Calculated properties

NdAgAs2 (#129) / r2SCAN / E_form: -0.90 eV per atom
KNi4P2 (#65) / r2SCAN / E_form: -0.41 eV per atom
aluminium diboride (AlB2) (#191) / PBEsol / E_form: -0.07 eV per atom; vs measured: formation enthalpy = -67 kJ/mol (hexagonal)
RbAlO2 (Fd-3m) / r2SCAN+rVV10 / E_form: -2.81 eV per atom
rubidium stannate (Rb2SnO3) (#63) / HSEsol / E_form: -1.64 eV per atom
pyrite-type SnN2 / r2SCAN / E_form: 0.35 eV per atom
VCo2Ni (R-3m) / PBEsol / E_form: -0.24 eV per atom
CaBiO3 (#14) / r2SCAN+rVV10 / E_form: -2.06 eV per atom